With r2SCAN+rVV10, we obtain for the reaction O-H* + InEt3 → O-InEt2* + C2H6 (first ligand exchange) on OH-covered wurtzite ZnO(0001) with 5.6 bridging OH groups per nm² (lateral cell area of 1.08 nm²) (remark: this method missed its lab check on barriers; the polar slab has an unscreened field) an activation barrier relative to an intermediate of 0.76 eV, a transition state energy with respect to the isolated reactants of -1.31 eV and a barrier for the back reaction of the adsorbed products of 1.28 eV.
With HSE06-D3(BJ)//r2SCAN+rVV10, we obtain for the etch step (*O)3GeF + HF(g) → (*O)2GeF2 + *OH (HF breaking the Ge-O back bond; Ge in place of the reacting Si atom) on low-cristobalite SiO₂(101) carrying 4.9 single silanol (≡Si–OH) sites per nm² (1.63 nm² slab model) (remark: r2SCAN+rVV10 missed its lab check on barriers; a lower path may exist) a ΔE‡ relative to the adsorbed reactants of 1.46 eV, a barrier height relative to the separated reactants of 0.84 eV and a backward barrier of 0.96 eV.
With HSE06-D3(BJ)//r2SCAN+rVV10, we obtain for the reaction GaCH3(g) + H* → GaH(CH3)* (insertion in a surface bond) at a surface In atom on InN(0001) with adsorbed H (H coverage of 3/4 monolayer, surface supercell of 1.30 nm²) (remark: not checked against measurements) a forward reaction barrier from the adsorbed state of 1.00 eV, a transition state energy with respect to the isolated reactants of -1.56 eV and a reverse activation barrier E_a(rev) of 0.48 eV.
With optB88-vdW//r2SCAN+rVV10, we obtain for the reaction O-H* + Ru(EtCp)(NC4H4) → O-Ru(NC4H4)* + EtCpH (Ru(EtCp)(NC4H4) = (ethylcyclopentadienyl)(pyrrolyl)ruthenium) on amorphous MoO₃ with 4.1 OH/nm² (model of the native oxide on Mo) (slab cell with a surface area of 1.46 nm²) (remark: r2SCAN+rVV10 missed its lab check on barriers; one patch of a glass that a learned potential made) a transition-state energy relative to the adsorbed state of 1.36 eV and a TS energy relative to separated reactants of -0.18 eV.
Calculations on the reaction C2H3O2* + H2O → AcOH + OH* at a full inhibitor layer of acetic acid (bound by AcOH + OH* → C2H3O2* + H2O; 4.1 per nm²) on amorphous TiO2 with 4.1 OH per nm² (1.46 nm² cell) with HSE06-D3(BJ)//r2SCAN+rVV10 (remark: r2SCAN+rVV10 missed its lab check on layers' densities and losses; includes a rearrangement of the surface; one patch of a glass that a learned potential made) yield a transition-state energy relative to the adsorbed state of 0.02 eV.
Calculations on the reaction Ga-O + H2O → Ga-OH + H-O of one molecule with one Ga-O bond in glassy Ga₂O₃ (one site picked for a low-lying product, d(Ga–O) = 1.79 Å, ∠Ga–O–Ga = 103°, attacked Ga bound to 4 O, leaving O to 2 Ga) with rev-vdW-DF2 on r2SCAN+rVV10 geometries (remark: barely checked against measurements; a learned potential made the glass; other bonds change too; probably about 0.2 eV too low, to judge by coupled cluster on molecules; the search is unsure in glasses with a metal; includes the molecule's move from another atom, where it may react more easily; the attacked bond doesn't fully break) yield a barrier height from the molecule's lowest-energy configuration adjacent to the bond of 0.62 eV.
With ωB97M-V//r2SCAN+rVV10, we obtain for the reaction Cl* + SiMe3(NMe2) → NMe2* + SiMe3Cl (SiMe3(NMe2) = (dimethylamino)trimethylsilane) on β-Si₃N₄(0001) terminated with 6.0 Cl/nm² and 6.0 NH/nm² (slab cell with a surface area of 1.50 nm²) (remark: r2SCAN+rVV10 missed its lab check on barriers; the saddle covers only part of the step) a transition-state energy relative to the adsorbed state of 3.74 eV and a TS energy relative to separated reactants of 3.28 eV.
Calculations on the reaction O-H* + Zr(NEtMe)4 → O-Zr(NEtMe)3* + HNEtMe (first ligand exchange) on hydroxylated α-Al₂O₃(0001) with 15.3 bridging OH/nm² (lateral cell area of 1.37 nm²) with HSE06-D3(BJ)//r2SCAN+rVV10 (remark: r2SCAN+rVV10 missed its lab check on barriers) yield a forward reaction barrier from the adsorbed state of 0.46 eV, a transition state energy with respect to the isolated reactants of -1.04 eV and a barrier for the back reaction of the adsorbed products of 0.01 eV.
Calculations on the reaction MoCl5 → MoCl4* + Cl* on clean copper (111) surface (slab cell with a surface area of 0.88 nm²) with rev-vdW-DF2//r2SCAN+rVV10 (remark: r2SCAN+rVV10 missed its lab check on barriers) yield a transition-state energy relative to the adsorbed state of 0.24 eV and a TS energy relative to separated reactants of -2.39 eV.
With r2SCAN+rVV10, we obtain for the reaction CH3* + H* → CH4(g) (recombinative desorption) at two bonded surface atoms (Si-CH3 and Ge-H) on H-covered Si(110) surface, apart from the reacting sites (lateral cell area of 1.25 nm²) (remark: this method missed its lab check on barriers; a higher saddle may lie on the way) an activation energy barrier (E_a) of 2.62 eV and a barrier for the back reaction of the adsorbed products of 1.25 eV.
Calculations on the etch step *NbCl + *Cl → NbCl2(g) (the Nb is an adatom, and takes Cl from the terrace) on Nb(110) at a terrace loading of 0.8 Cl/nm² (A = 1.23 nm² per surface cell) with RPBE//r2SCAN+rVV10 (remark: not checked against measurements; its electronic state is in doubt) yield a forward activation energy of 0.38 eV and an E_TS − E_products(ads) of 0.32 eV.
With rev-vdW-DF2//r2SCAN+rVV10, we obtain for the reaction SiF4(g) → SiF3* + F* (dissociative adsorption; the two halves go to the two atoms of one dimer) at whichever two nearby dimer atoms give the lowest path (bare Si and bare Si) on unpassivated, adsorbate-free Si(001) surface, 2×1 (lateral cell area of 2.36 nm²) (remark: r2SCAN+rVV10 missed its lab check on barriers) a forward reaction barrier from the adsorbed state of 0.40 eV, a transition state energy with respect to the isolated reactants of 0.13 eV, a reverse activation barrier E_a(rev) of 1.81 eV and an overall activation energy, largest rise from any state to a later one of 0.40 eV.